Computed values

- Hf8C4N3 [C2/m, no. 12], neutral oxygen interstitial, supercell size: 30 atoms: HISS density of states within about 0.4 eV of the Fermi energy 0.186 states/eV per atom